First-principles data

When the reaction C-C + HBr → C-Br + H-C of one molecule with one C-C bond in hydrogenated a-C containing 36 atom % H (C₉₆H₅₄ supercell) (at one 1.55 Å bond picked for a low product, with the attacked C bonded to 1 H and 2 C, and the leaving C to 1 H and 3 C at angles of 103°, 114° and 117° to the bond, before the molecule comes) is calculated with r²SCAN+rVV10 (remark: the glass is a bond-switching model), the Bader charge on the attacked C atom is -0.13 e and the Bader effective charge of the departing C atom is 0.04 e.